Calculated properties

| formula | symmetry | system | method | result |
|---|---|---|---|---|
| Na2MgHg3Tl3 | P6_3/mcm | without spin polarization | DFT (r2SCAN) | density 9.20 g/cm³; cohesive energy 1.40 eV/atom; states at Fermi level 0.355 per eV per atom |
| KCuMoS4 | P4/nbm | - | hybrid DFT (HSE06) | theoretical band gap 1.5 eV |
| K3Mn2O8 | R-3m | - | DFT (r2SCAN) | volume 15 Å³/atom |
| WReB | P4/mbm | - | DFT (r2SCAN) | theoretical band gap 0.0 eV |